First-principles data

At the PBEsol level, In2Al2P3Sb (Amm2) shows a cell volume per atom of 24.8 Å³/atom. At the MS0 level, RbSiH2 (C2) (-1% biaxial strain in the (100) plane) shows a cell volume per atom of 24.4 Å³/atom.